First-principles data

Within DFT (r2SCAN), tin substituting for indium in Au$_3$Ag$_7$In$_2$ in P2/m, monoclinic (1 in every 4 substituted) is found to have a DOS within ~0.4 eV of E$_F$ of 0.302 states/eV per atom.
Within DFT (LDA), In$_8$GaSn$_6$ in R$\bar{3}$, rhombohedral is found to have a DOS within ~0.4 eV of E$_F$ of 0.471 states/eV per atom.